{"compound": "NiAlGe", "space_group": "F4̄3m", "system": "uniaxial ε_[110] = +2.4%, ε_⊥ = 0", "method": "DFT-HSE06", "computed band gap [eV]": 0.00}
{"compound": "CaMgTe₂", "space_group": "R3̄m", "system": "-2.4% (0001) biaxial strain", "method": "ωB97X", "computed band gap [eV]": 6.53}